Simulation summary

Ba5Sb3O (I4/mcm, tetragonal) | r2SCAN+rVV10 | net moment 0.0 μB per atom
monoclinic NbTe2 | optB86b-vdW | density 7.36 g/cm³ | energy above competing phases -52 meV/atom | states at Fermi level 0.40 per eV per atom [measured: density = 7.62 g/cm³]